First-principles data

Crystal & Functional & Remark & log10 k (k in s⁻¹) for crossing the sheet's penetration barrier at 25 °C, starting from the landing site & log10 k (k in s⁻¹) for crossing the sheet's penetration barrier at 400 °C, starting from the landing site \\
\hline
one Br atom on free-standing graphene with a four-atom hole (one C and its three neighbours) whose 6 rim atoms each carry one H & transition-state theory on rev-vdW-DF2 on r2SCAN+rVV10 geometries & not checked against measurements; the atom probably desorbs more easily than it passes; rough, by a factor of ten or more; no tunnelling & -22.9 & -3.9 \\